{"formula": "ZrSSe", "sg": "#6", "case": "substitutional Ta impurity at the Zr site (next to 4 S and 2 Se), 1-in-8 replacement", "xc": "PBEsol+SOC", "remark": "doubtful: the moment doesn't fit the electron count, so bands are partly filled on this k-mesh", "net μ_spin per cell [μ_B]": 0.626, "maximum spin magnetic moment on a single atom [μ_B]": 0.211, "max. abs. orbital moment on a single atom [μ_B]": 0.030}